Computed values

the gas-phase silylation reaction GeCl4 + SiH4 → GeCl3SiH3 + HCl was studied in r²SCAN-D4//ωB97X-D3(BJ) (remark: not checked against measurements), where its enthalpy of reaction at 298 K equals 33.8 kJ mol⁻¹.